Calculated properties

## rhombohedral Ta3Ti2V2C7 (space group R-3m, rhombohedral), -1.5% biaxial strain in the (11-20) plane
PET-MAD-S 1.6 (machine-learned potential) results
volume: 10.0 A^3/atom